1. gaseous BCl(AsH3), name: (arsine)chloroboron: ωB97M-V without VV10//ωB97X-D3(BJ) dipole moment 1.20 D
2. Ga-Zn-O in the amorphous phase (Ga:Zn at. ratio 1:2), Zn atom (with a share of the trapped electrons; neighbours O at 2.05, 2.14 and 2.14 Å; nearest metal Ga at 2.46 Å; 2.31 Å from the defect) at interstitial H (charge -1; as a hydroxyl; nearest metals Ga at 2.3 Å, Zn at 2.3 Å, Zn at 2.4 Å, Zn at 2.6 Å and Zn at 2.7 Å): LAK on r2SCAN geometries (remark: such values missed their lab check; a learned potential made the glass; metals trap two of the electrons, and in HSE06 such forms are almost never as stable as charge +1; includes a lasting rearrangement of the glass) quadrupole coupling C_Q of ⁶⁷Zn -26.9 MHz, field-gradient asymmetry η 0.55
3. α-Al2O3 (space group R-3c), C on Al's site next to F on O's site, in its lowest form at each charge: DD-r2SCAN (remark: not checked against measurements) lowest principal value of the elastic dipole (positive if it expands the crystal) (charge 0) -2.1 eV, middle principal value of the elastic dipole (positive if it expands the crystal) (charge 0) -1.2 eV, highest principal value of the elastic dipole (positive if it expands the crystal) (charge 0) 6.3 eV
4. non-polar Pbcn phase of HfO2 with 12.5% of the cations replaced by Ga and 12.5% by Ta, no applied stress, one SQS realization with cell contents Hf24Ga4Ta4O64: r2SCAN+rVV10 effective coordination number of Ga 5.6, mean bond length of Ga 2.003 Å, effective coordination number of Hf 5.8, mean bond length of Hf 2.074 Å, effective coordination number of Ta 5.7, mean bond length of Ta 1.982 Å
5. HfZrO4 (hafnium zirconate) (space group No. 7), substitutional Pt on the Hf site (Pt_Hf), net magnetization 1 μB (q = -5), 0 μB (q = -6): DD-r2SCAN (remark: it has rearranged away from the named sites; one charge is never the lowest (negative U); an unsure charge correction; such values missed their lab check) emission width at 0 K (electron capture at charge -5) 0.48 eV
6. 4H-carborundum (space group No. 186), Rh in an interstitial position (Rh_i), net magnetization 1 μB (q = +2), 2 μB (q = +1): r2SCAN (remark: the spin is unsure; such energies were too low in their lab check) vertical emission energy if radiative (electron capture at charge +2) 1.47 eV, vertical photoionization energy (electron release from charge +1) 2.24 eV, vertical emission energy if radiative (hole capture at charge +1) 0.37 eV, vertical photoionization energy (hole release from charge +2) 1.14 eV
7. amorphous In-Ga-Zn-O (In:Ga:Zn = 3:2:1), O atom (bonded to 1 In and 2 Ga at 1.89 to 2.12 Å), pristine structure from quench run 2: r2SCAN (remark: such values missed their lab check; a learned potential made the glass) quadrupole coupling C_Q of ¹⁷O 3.49 MHz, field-gradient asymmetry η 0.62
8. Ca-doped orthorhombic Pbcn HfO2 with 3.12% of cation sites doped and charge-compensating O vacancies on 1.56% of O sites, epitaxial constraint: polar phase (001), biaxial strain -3%, orientation of lowest energy for this phase, 1 SQS, Hf31CaO63: r2SCAN+rVV10 volume per cation site 35.72 Å³, mean in-plane stress (positive if tensile) -6.6 GPa
9. In-Ga-O in the amorphous phase (In:Ga at. ratio 1:5), 108 O atoms, pristine structure from quench run 2: HSE06 on r2SCAN geometries (remark: such values missed their lab check; a learned potential made the glass) mean size of the quadrupole coupling C_Q of ¹⁷O (over all) 5.00 MHz, mean size of the quadrupole coupling C_Q of ¹⁷O (over the 91 bonded to 3 metals) 5.39 MHz, mean size of the quadrupole coupling C_Q of ¹⁷O (over the 17 bonded to 4 metals) 2.90 MHz
10. w-aluminium nitride, substitutional As on the Al site (As_Al), charge -1, spin 1/2, about Cs symmetry, nucleus: As with 2 N at 1.95 Å, part of the defect and with the most spin: PBEsol on HSE06 geometries (remark: this charge is never the stable one; the isotropic part lacks core polarization; in a test radical the isotropic part was over 25% off the all-electron value) isotropic ⁷⁵As hyperfine coupling a 122 MHz, axial ⁷⁵As hyperfine coupling b (A∥ = a + 2b) 180 MHz
11. As_Ti in TiSi2(131) (C54 phase, Si/Ti termination, site depth 0.6 Å), indexed with a < b < c, As off-site after relaxation: r2SCAN+rVV10 on rescaled rev-vdW-DF2 geometries (remark: the same calculation in rev-vdW-DF2 missed its lab check on pure metals; metastable, as the impurity lies lower away from the site) substitution energy (As taken from gaseous AsH3 minus 3/2 H2, Ti returned to solid Ti) 1.69 eV, segregation energy (from the like site 4.6 Å deep, negative if this site is favored) -2.04 eV
12. MgO (space group Fm-3m), F on O's site, charge +1: PBEsol distance from F to Mg (the 6 nearest Mg) 2.20 Å, stretching force constant between F and Mg (the 6 nearest Mg) -0.2 eV/Å²
13. otherwise H-passivated Si(001)-(2×1) surface, band of the Ge-H stretch of GeH bonded to Ge and two Si (2 modes per cell) at the reacting site after the step Cl* + H* → HCl(g) (with one atom from each of two neighbouring top atoms that aren't dimerised (GeH-Cl and GeH-H); each site atom also has an outer H), slab model with a cell area of 2.4 nm²: r2SCAN+rVV10 (remark: not checked against measurements; this method's intensities are noisy on Si and Ge, and weak ones by twofold or more; the product may have lower forms) infrared intensity (per cell, field normal to the surface) 53 km/mol
14. BeTa2 (space group No. 140): r2SCAN with spin–orbit coupling (remark: not checked against measurements) electron-phonon coupling constant λ 0.495, transport electron-phonon coupling constant λ_tr (along a) 0.529, transport electron-phonon coupling constant λ_tr (along c) 0.493, logarithmic average phonon energy ω_log 15.8 meV
15. gas-phase reaction RuCp2 + HF → RuCpF + CpH: r2SCAN-D4//PBE0-D3(BJ) (remark: not checked against measurements; the saddle lies below the separated products; the barrier from the reactants' complex may be much higher) activation enthalpy at 298 K (one step, from separated reactants) 145.3 kJ/mol
16. gas-phase reaction InH2(OiPr) → InH2(OH) + propene: PBE0-D3(BJ) (remark: not checked against measurements) activation enthalpy at 298 K (one step) 243.3 kJ/mol, activation entropy at 298 K and 1 bar (one step) 6 J/(mol K)
17. m-hafnium dioxide, substitutional Mo on the Hf site (Mo_Hf), charge 0, spin 1, about C1 symmetry, nucleus: O with 3 Hf at 2.16 to 2.24 Å and 1 Mo at 2.19 Å, 2.19 Å from the atom with the most spin: HSE06 isotropic ¹⁷O hyperfine coupling a 1.53 MHz, axial ¹⁷O hyperfine coupling b (A∥ = a + 2b) 1.95 MHz, quadrupole coupling eQVzz/h of ¹⁷O -1.68 MHz, field-gradient asymmetry η 0.43, net spin on the atom (in its Voronoi cell) 0.021 electrons, net s spin on the atom (in its PAW sphere) -0.001 electrons
18. a-Ga2O3, Ga atom (bonded to 5 O; 2.92 Å from the defect) at interstitial H (charge -1; as H on metal; nearest metals Ga at 1.5 Å, Ga at 2.7 Å, Ga at 2.9 Å, Ga at 3.1 Å and Ga at 3.4 Å): r2SCAN (remark: such values missed their lab check; a learned potential made the glass; usually not the lowest form at this charge) quadrupole coupling C_Q of ⁷¹Ga 22.3 MHz, field-gradient asymmetry η 0.37
19. hydroxyl-covered monoclinic ZrO2(-111) with a bridging OH density of 4.5 × 10¹⁴ cm⁻², S atom (bonded to H and C, and to Zr of the surface; donating an H bond to O) of intact adsorbed EtSH, adsorbed at a surface density of 0.75 × 10¹⁴ per cm²: r2SCAN ΔSCF on r2SCAN+rVV10 geometries (remark: not checked against measurements; at best metastable, as a reacted form is lower) core-level S 2p3/2 binding-energy shift (relative to S bonded to H and C in gaseous EtSH) -1.02 eV, initial-state part of the S 2p3/2 shift (relative to S bonded to H and C in gaseous EtSH) 0.56 eV, final-state (screening) part of the S 2p3/2 shift (relative to S bonded to H and C in gaseous EtSH) -1.58 eV
20. gas-phase dissociation SiCpH2⁻ (rearranged) → SiH2⁻ + Cp: ωB97M-V//ωB97X-D3(BJ) (remark: not checked against measurements) dissociation energy at 0 K 2.59 eV
21. threefold-coordinated Si atom with one dangling bond and three Si neighbours, near the interface between Si2N2O and Si(001), 1.0 Å into the Si from interface 2, total charge +1, reaction: Si-H + H in a bond of the channel → bare Si + H2: r2SCAN (remark: one path at one site in one model; the H2 is bound to the site; the reactants have a lower arrangement; the same calculation in HSE06 missed its lab check) forward barrier 0.76 eV, reaction energy (final less initial state) 0.52 eV
22. aqueous half-reaction [MnO3(OH)] + H⁺ + e⁻ ⇌ [MnO2(OH)2]: r2SCAN-D4/SMD//B3LYP-D4 with no outer waters (remark: the same calculation in ωB97M-V/SMD missed its lab check; the method's mean absolute error on like measurements is 0.26 V) standard reduction potential vs SHE 1.25 V
23. non-crystalline Si3N4 with 4.3 surface NH2 and 4.3 surface NH per square nanometer, pinacolborane adsorbed, 1.16 nm² periodic slab model: transition-state theory on optB88-vdW//r2SCAN+rVV10 (remark: not checked against measurements; one patch of a glass that a learned potential made; the slab has a lower form) Arrhenius activation energy of molecular desorption (250 °C) 0.89 eV, log10 of the rate constant of molecular desorption in s⁻¹ (150 °C) 7.7, log10 of the rate constant of molecular desorption in s⁻¹ (250 °C) 9.8, log10 of the rate constant of molecular desorption in s⁻¹ (350 °C) 11.1, log10 of the rate constant of molecular desorption in s⁻¹ (450 °C) 12.1
24. Mo self-diffusion along the coincidence interface of Mo(110) with Ti-terminated TiN(111), matched at 14:13 surface cells, rotated by 0.8°, TiN strained by 0.2% and -2.7%: PBEsol (remark: the same calculation in r2SCAN missed its lab check; an idealized interface) formation energy of the Mo vacancy 2.83 eV, formation energy of the Mo self-interstitial 4.84 eV